Simulation summary

Na3BiO(OH)4·2H2O (P-1)
functional: r²SCAN+rVV10
elastic constant C24: -0.5 GPa
elastic constant C25: 0.2 GPa
elastic constant C26: 4.4 GPa
elastic constant C34: -2.4 GPa
elastic constant C35: -3.0 GPa
elastic constant C36: 2.6 GPa